{"compound": "W (110), bare", "system": "Si2Cl6 adsorbed on a full inhibitor layer of aniline (bound by aniline → C6H6N* + ½ H2; 2.0 per nm²), less one molecule per cell,, 1.48 nm² cell", "method": "optB88-vdW//r2SCAN+rVV10", "remark": "not checked against measurements; a better pose may have been missed", "E_ads of the molecule (negative = bound) [eV]": -0.87}
{"compound": "amorphous SiO₂ surface bearing 4.1 OH groups per nm²", "system": "MoCl5 adsorbed on a full inhibitor layer of HCOOH (bound by HCOOH + OH* → CHO2* + H2O; 4.1 per nm²), less one molecule per cell,, 1.45 nm² cell", "method": "optB88-vdW//r2SCAN+rVV10", "remark": "not checked against measurements; one patch of a glass that a learned potential made; the slab has a lower form", "E_ads of the molecule (negative = bound) [eV]": -1.06}
{"compound": "amorphous HfO₂ surface bearing 6.7 OH groups per nm²", "system": "(cyclopentadienyl)tris(dimethylamido)hafnium adsorbed on a full inhibitor layer of isopropanol (bound by iPrOH + OH* → C3H7O* + H2O; 5.0 per nm²), less one molecule per cell,, 1.19 nm² cell", "method": "optB88-vdW//r2SCAN+rVV10", "remark": "not checked against measurements; one patch of a glass that a learned potential made", "E_ads of the molecule (negative = bound) [eV]": -0.95}
{"compound": "amorphous Si₃N₄ with 4.3×10¹⁴ cm⁻² NH₂ and 4.3×10¹⁴ cm⁻² NH", "system": "H2O adsorbed on a full inhibitor layer of benzenethiol (bound by PhSH + NH2* → C6H5S* + NH3; 3.4 per nm²), 1.16 nm² cell", "method": "HSE06-D3(BJ)//r2SCAN+rVV10", "remark": "r2SCAN+rVV10 missed its lab check on layers' densities and losses; one patch of a glass that a learned potential made; the slab has a lower form", "E_ads of the molecule (negative = bound) [eV]": -0.30}
{"compound": "bare Ru(0001)", "system": "1-hexene adsorbed, 1.01 nm² cell", "method": "optB88-vdW//r2SCAN+rVV10", "remark": "not checked against measurements", "E_ads of the molecule (negative = bound) [eV]": -1.66}
{"compound": "amorphous Al2O3 with 7.2 OH per nm²", "system": "tetrakis(dimethylamido)zirconium adsorbed, 1.11 nm² cell", "method": "r2SCAN+rVV10", "remark": "not checked against measurements; crowded by its periodic images; includes a surface proton's move; one patch of a glass that a learned potential made; the slab has a lower form", "E_ads of the molecule (negative = bound) [eV]": -2.23}